At the r2SCAN+rVV10 level, the reaction MoOCl4 → MoOCl3* + Cl* on Cu<sub>2</sub>O(100) model of the Cu native oxide, with 5.6 bridging OH sites per nm² (lateral cell area: 1.43 nm²) (remark: this method missed its lab check on barriers; a spin crossing wasn't calculated; an electron probably moves on adsorption) shows a reaction barrier from the adsorbed state of 0.55 eV.

At the r²SCAN level, a substitutional copper atom (CuC) in carbon (Fd-3m, #227) (charge-state-specific ground-state geometry) shows a lowest eigenvalue of the elastic dipole tensor in charge state -2, with the Fermi level at the VBM (positive for lattice expansion) of 19.4 eV, a middle eigenvalue of the elastic dipole tensor, charge state -2, E<sub>F</sub> at the valence band maximum (positive for lattice expansion) of 31.7 eV and an elastic dipole tensor, max. principal value (q = -2, E<sub>F</sub> at VBM, > 0 for expansion) of 31.7 eV.

At the RPBE + transition-state theory with r2SCAN vibrations level, TiSi2 (Fddd) (0.2 at.% excess Ti, with a the shortest axis and c the longest) (remark: the same calculation in r2SCAN missed its lab check on diffusion in compounds; leaves out a mechanism that could be faster; a lower path may exist) shows an E<sub>a</sub>(D<sub>f</sub>.u., ∥ a, 300 °C) for net transport of whole formula units, non-tracer of 3.18 eV, a common logarithm of the a-axis net-transport diffusivity (not the tracer value) of whole formula units in cm²/s at 100 °C of -44.5, a common logarithm of the a-axis net-transport diffusivity (not the tracer value) of whole formula units in cm²/s at 300 °C of -29.6 and a common logarithm of the a-axis net-transport diffusivity (not the tracer value) of whole formula units in cm²/s at 400 °C of -25.4.

According to r2SCAN on r2SCAN+rVV10 geometries, a freestanding (101)-oriented rutile TiO<sub>2</sub> (P42/mnm) film 6 cation layers thick (2 by 1 cell, each surface having taken up 3 H<sub>2</sub>O for every 50 Å²) (remark: the same calculation in r2SCAN+rVV10 missed its lab check) has a specific surface energy (mean of both faces, relative to the crystal and free H2O at 0 K) of -0.03 J/m² and a [E(slab + n H<sub>2</sub>O) − E(bare slab) − n E(H<sub>2</sub>O)]/n of -1.316 eV.

According to HSE06 ΔSCF on r2SCAN+rVV10 geometries, a Ti atom (bonded to 4 Cl, and to 2 O of the surface) of intact adsorbed TiCl4 on InGaZnO<sub>4</sub> (amorphous, bare surface) (adsorbed at an areal density of 0.86/nm²) (remark: its lab check passed, but had no case like this; one small patch, and a learned potential made the glass; its calibration, in a metal, may not carry over; less sure, as electrons probably drifted into a level that the hole pulls down; less sure for a transition metal in a compound) has a binding energy E<sub>b</sub> of the titanium 2p3/2 level with respect to the vacuum level of the surface without adsorbates (calibrated to one measured line) of 464.36 eV.

At the B2GP-PLYP-D3(BJ)//ωB97X-D3(BJ) level, the process e⁻ + Re(OH)<sub>4</sub> → Re(OH)<sub>3</sub>⁻ + OH (DEA, gas phase) (remark: not checked against measurements) shows a thermodynamic threshold energy at 0 K of 2.86 eV.

At the RPBE//r2SCAN+rVV10 level, the reaction OH(surface) + 1/2 F2(g) → F(surface) + 1/2 O2(g) + 1/2 H2(g) on Si0.5Ge0.5(100), with OH on each dimer's Si and H on its Ge, on alternate sides of the row, after replacing 1.6 OH per nm² by F (lateral cell area of 1.23 nm²) (remark: r2SCAN+rVV10 missed its lab check on metals; one random arrangement of the alloy) shows a mean energy change of the reaction on going from zero to this coverage of -0.78 eV.

At the r²SCAN level, Mn_Ru at the (0001) I2 stacking fault in ruthenium metal (P6<sub>3</sub>/mmc, #194) (remark: not checked against measurements) shows an E<sub>seg</sub> at the site nearest the fault plane, negative for binding of -0.275 eV.

At the HSE06 (partly with r2SCAN force constants) + T-matrix and Boltzmann transport level, titanium incorporated on the carbon sublattice (TiC) in 4H-carborundum (P6<sub>3</sub>mc, #186) (4H phase, 1×10²⁰ cm⁻³ of off-center Ti_C(h) in the +2 charge state, akin to a vacancy-interstitial complex, without electron-phonon scattering) (remark: the same calculation in r2SCAN missed its lab check on dopants that give free carriers; the defect's scattering is probably a little low; from a small supercell, whose images affect the defect strongly) shows an average inverse relaxation time for phonon-defect scattering at 2 THz of 0.57 ns⁻¹, an average inverse relaxation time for phonon-defect scattering at 3 THz of 4.0 ns⁻¹, an average inverse relaxation time for phonon-defect scattering at 4 THz of 28 ns⁻¹, an average inverse relaxation time for phonon-defect scattering at 6 THz of 120 ns⁻¹, an average inverse relaxation time for phonon-defect scattering at 8 THz of 240 ns⁻¹ and an average inverse relaxation time for phonon-defect scattering at 12 THz of 210 ns⁻¹.

According to r2SCAN+rVV10, the band of the N-H stretch of weakly hydrogen-bonded NH bonded to three Al (2 modes per cell) at the reacting site before the step N-H* + SiMe3(NMe2) → N-SiMe3* + HNMe2 on NH<sub>2</sub>/H-terminated AlN(10-10) (one NH<sub>2</sub> on each surface Al, one H on each surface N) (lateral cell size 0.9 nm²) (remark: not checked against measurements) has an IR intensity per cell from the dynamic dipole normal to the surface of 36 km/mol.

At the HISS level, an N dangling bond (back-bonded to two Si atoms) with added H near the Si<sub>2</sub>N<sub>2</sub>O/Si(001) interface (0.4 Å deep in a-Si<sub>2</sub>N<sub>2</sub>O, measured from interface 1) (remark: one site in one model; the defect moves or rebonds away from this site; a lower structure may be missing; not checked against measurements) shows a binding energy E<sub>b</sub> referenced to an isolated H atom, positive for a bound state, with the defect charge unchanged at 0 of 3.10 eV and a binding energy E<sub>b</sub> with respect to a free H atom (E<sub>F</sub> at the Si CBM, E<sub>b</sub> > 0 if bound) of 3.10 eV.

At the transition-state theory on rev-vdW-DF2//r2SCAN+rVV10 level, (cyclopentadienyl)tris(dimethylamido)hafnium adsorbed on a full inhibitor layer of HCOOH (bound by HCOOH + OH* → CHO2* + H2O; 6.7 per nm²), less one molecule per cell, on amorphous HfO<sub>2</sub> with 6.7 OH/nm² (lateral cell area: 1.19 nm²) (remark: not checked against measurements; one patch of a glass that a learned potential made; with estimated vibrations) shows an E<sub>a</sub>(molecular desorption, 250 °C) in the Arrhenius rate law of 0.73 eV, a base-10 logarithm of the rate constant for desorption of the intact molecule in s⁻¹ at 150 °C of 10.4 and a base-10 logarithm of the rate constant for desorption of the intact molecule in s⁻¹ at 250 °C of 12.1.

According to r2SCAN-D4//ωB97X-D3(BJ), the gas-phase electron-impact dissociative ionization ReO<sub>3</sub> + e⁻ → O⁺ + ReO<sub>2</sub> + 2e⁻ (remark: not checked against measurements) has a thermodynamic threshold energy at 0 K of 20.50 eV.

At the rev-vdW-DF2 level, COOH/NiSi(010) (Ni/Si-terminated, axis convention b < a < c) shows a sum of net atomic Bader charges over the adsorbate of -0.72 e, an adsorption-induced work function change at a coverage of one adsorbate per 1.16 nm² of -0.19 eV and a top harmonic vibrational frequency of the adsorbed species of 3597 cm-1.

At the RPBE//rev-vdW-DF2 level, the reaction Al(CH3CH(CH2)CH3)2(CH3)* → Al(CH3CH(CH2)CH3)(CH3)* + CH3CH(CH2)CH3* on Al-terminated Al3Ta(110) (remark: this method puts whole depositions too far uphill; a bond is so stretched that an adsorbate may be little more than its pieces) shows an energy of reaction with all species adsorbed separately of -0.13 eV.

According to LDA, rutile-structured TiO<sub>2</sub> ((111) film clamped to the lattice of RhO2, space group C2/m, the ideal rutile cell's axes a ≤ b, single domain at 0 K and fixed strain) (remark: the same calculation in r2SCAN+rVV10 missed its lab check; its symmetry isn't settled; undoped rutile TiO2 comes out much too soft) has a smallest principal static dielectric constant ε<sub>s</sub>,min of 76.2, a principal static dielectric constant ε<sub>2</sub> (ε<sub>1</sub> ≤ ε<sub>2</sub> ≤ ε<sub>3</sub>) of 219 and a largest eigenvalue of the static dielectric tensor of 416.

At the scalar-relativistic r2SCAN level, a two-atom system of uncharged Ca and Cs in free space (lowest electronic state found, interaction energy divided by the bare nuclear Coulomb repulsion) (remark: not checked against measurements) shows a φ(r = 2 Å) of 0.00101, a φ(r = 2.2 Å) of 0.000630, a φ(r = 2.4 Å) of 0.000406, a φ(r = 2.6 Å) of 0.000271, a φ(r = 2.8 Å) of 0.000183 and a φ(r = 3 Å) of 0.000120.

At the LDA level, wurtzite-type Al<sub>0.75</sub>Sc<sub>0.25</sub>N containing Zr at 6.25% of cation sites and charge-balancing cation vacancies at 2.08% of cation sites (cell and ions relaxed to zero stress, one Al<sub>32</sub>Sc<sub>12</sub>Zr<sub>3</sub>N<sub>48</sub> SQS cell, single ferroelectric domain) (remark: not checked against measurements) shows a piezoelectric stress constant e33 of 3.00 C/m², a piezoelectric stress constant e31 of -0.75 C/m², a piezoelectric stress constant e15 of -0.24 C/m² and an e31,f of -2.75 C/m².

According to PBEsol, Hf (0001) has a WF of 4.44 eV.

At the r2SCAN+rVV10 level, wurtzite AlN doped with 16.7% Lu on the cation sites ((0001) film, 0% biaxial strain, Al<sub>40</sub>Lu<sub>8</sub>N<sub>48</sub> SQS cell, homogeneous polarization switching via the h-BN-like structure) shows a mean anion shift relative to the cation sublattice of 1.145 Å and an anion effective charge Z<sub>eff</sub> averaged over its displacement of -2.99 e.

At the HSE06//r2SCAN+rVV10 level, the reaction OH(surface) + HF(g) → F(surface) + H2O(g) on rearranged configuration of the OH-covered amorphous Al<sub>2</sub>O<sub>3</sub> surface after exchange of 0.9 OH groups per nm² for F (lateral cell area of 1.11 nm²) (remark: not checked against measurements; one patch of a glass that a learned potential made) shows a mean energy change of the reaction on going from zero to this coverage of -0.61 eV.

At the ωB97X-D3(BJ) level, gaseous MoO2(C2H5)F shows an electric dipole moment of 3.00 D.

At the ωB97M-V/SMD//B3LYP-D4 level, TS3 (Si–N hydrolysis assisted by H<sub>3</sub>PO<sub>4</sub>, Si nitride model cluster Si(NHSiH<sub>3</sub>)(NH<sub>2</sub>)<sub>2</sub>-NH<sub>2</sub>, aqueous phase) (3 further explicit waters, etchant at 1 mol/L, associative path; at this point: Si-N breaks) shows a Si(central)–N(leaving) Wiberg index of 0.04, a q<sub>IAO</sub>(central Si) of 1.82 e and an IAO charge on the leaving N of -0.86 e.

At the r2SCAN-D4//ωB97X-D3(BJ) level, gaseous CoCl(NH2)⁺ (quintet, cation of: amidochlorocobalt) (remark: the triplet is spin-contaminated, so the true gap may differ much; a ground state's spin is unsure) shows a ΔE<sub>elec</sub>(triplet − quintet) of 0.33 eV.

According to LAK + Landauer transport, the bcc Nb(110) / bcc W(110) junction (from bottom to top, strain no more than 2.1%, close-packed rows aligned) (remark: the same calculation in r2SCAN missed its lab check; an idealized interface) has an area-normalized resistance of 1.61 fΩ m², an average electron reflection coefficient, incident from the bottom Nb of 78.5 %, an average electron reflection coefficient, incident from the top W of 45.9 % and an area-normalised Landauer conductance, G/A of 0.3853 ×10¹⁵ S/m².

At the r²SCAN level, cleavage through a sheet of interstitial F in the (111) plane of Cu (Fm-3m) (4.52 F per nm² or 1 per 4 primitive cells of the plane, neutral cell, cut between atomic planes 2.06 Å apart, with F in the crystal before cleaving) shows a QTAIM atomic charge q(F) of -0.79 e, a shortest fluorine-copper distance of 2.069 Å and a dilation normal to the plane of the sheet of 0.65 Å.

According to transition-state theory on r2SCAN+rVV10, the reaction Ru(tmm)(CO)3 → Ru(tmm)(CO)2* + CO* (Ru(tmm)(CO)3 = tricarbonyl(trimethylenemethane)ruthenium) at a full inhibitor layer of pivalic acid (bound by tBuCOOH → C5H9O2* + ½ H2; 3.9 per nm²) on pristine TiN(100) (surface cell area 1.78 nm², p = 10 Pa) (remark: not checked against measurements; from a constrained structure, not a true saddle; its electronic state is in doubt; the final products' energy is unknown; the reference layer relaxed to a lower form; with estimated vibrations) has a common logarithm of the net per-site reaction rate in s⁻¹ at 150 °C, competition from other reactions ignored of -67.3, a common logarithm of the net per-site reaction rate in s⁻¹ at 250 °C, competition from other reactions ignored of -54.9 and a common logarithm of the net per-site reaction rate in s⁻¹ at 350 °C, competition from other reactions ignored of -46.5.

According to HSE06, oxygen-vacancy–hydrogen complex near the interface of an amorphous HfO<sub>2</sub> film on amorphous In<sub>3</sub>GaZn<sub>2</sub>O<sub>8</sub> (0.0 Å deep in a-HfO<sub>2</sub>, measured from interface 2) (remark: one site in one model; includes a wider rearrangement of the stack; a lower structure may be missing; the passivant doesn't stay bonded at the defect; not checked against measurements) has a H binding energy relative to interstitial H 5.6 Å into a-HfO<sub>2</sub>, positive if bound, E<sub>F</sub> at the VBM of a-In<sub>3</sub>GaZn<sub>2</sub>O<sub>8</sub> of 0.07 eV, a H binding energy relative to interstitial H 5.6 Å into a-HfO<sub>2</sub>, positive if bound, E<sub>F</sub> at midgap of a-In<sub>3</sub>GaZn<sub>2</sub>O<sub>8</sub> of 0.07 eV and a hydrogen binding energy with respect to interstitial H 5.6 Å into amorphous HfO<sub>2</sub> (positive = bound), Fermi level at the conduction-band minimum of amorphous In<sub>3</sub>GaZn<sub>2</sub>O<sub>8</sub> of 0.07 eV.

According to ωB97M-V/SMD//B3LYP-D4 with 12 explicit outer waters, the uptake of one C<sub>5</sub>H<sub>8</sub>O<sub>2</sub> molecule by [Zr(OH)<sub>4</sub>(H<sub>2</sub>O)<sub>2</sub>](aq) to produce [Zr(C<sub>5</sub>H<sub>7</sub>O<sub>2</sub>)(OH)<sub>3</sub>(H<sub>2</sub>O)](aq) with loss of 2 H<sub>2</sub>O (ligand, in any protonation state: acetylacetonate) (remark: not checked against measurements, and ωB97M-V/SMD's mean absolute error on binding constants is 1.8 log units) has a common logarithm of the reaction equilibrium constant at 25 °C of 6.7 and a standard free energy of reaction (ΔG°_r, 25 °C) of -38.3 kJ/mol.

According to r2SCAN ΔSCF on HSE06 geometries, an O atom (bonded to 1 Si at 1.61 Å and 1 Hf at 2.01 Å with an angle of 141°; 0.1 Å into the amorphous SiO2 from the SiO2/HfO2 interface nearest the channel's lower face) in a stack of HfO<sub>2</sub>/SiO<sub>2</sub> on (001) Si<sub>0.75</sub>Ge<sub>0.25</sub> coherently strained to silicon (remark: atoms' shifts narrowly missed their lab check; one small model of the interface; the alloy is an ordered stand-in) has an O 1s XPS chemical shift referenced to the mean line in the interior of the amorphous SiO<sub>2</sub> above the channel of -1.34 eV.

According to HSE06 on r2SCAN geometries, an O atom (bonded to 2 In, 1 Ga and 1 Zn; 3.22 Å from the defect) at interstitial H (charge +1; as a hydroxyl; nearest metals Zn at 2.3 Å, Zn at 2.4 Å, In at 2.7 Å, In at 2.8 Å and Ga at 2.9 Å) in a-InGaZnO (In:Ga:Zn = 4:2:3) (remark: such values missed their lab check; a learned potential made the glass; the structure isn't a minimum in HSE06; includes a lasting rearrangement of the glass) has a ¹⁷O quadrupole coupling C_Q (eQV_zz/h) of 2.07 MHz.

According to LAK on r2SCAN geometries, an O vacancy holding one H (charge 0; as H on metal; the missing O was bonded to 3 Ga; nearest metals Ga at 1.9 Å, Ga at 1.9 Å, Ga at 2.0 Å, Ga at 3.3 Å and Ga at 3.3 Å) in a-InGaZnO (In:Ga:Zn = 1:3:2) (remark: not checked against measurements; a learned potential made the glass; it may ionize in a larger cell; this form is never the stable one in HSE06) has an rms EPR linewidth ΔB<sub>rms</sub> (whole pattern, In, Ga and H hyperfine structure) of 155.5 mT, a residual In, Ga and H hyperfine-induced ESR width without the dominant nucleus (SD of the full spectrum about its centre) of 28.6 mT and a participation ratio P of the spin distribution (~170-atom cell, whole cell = 1) of 0.025.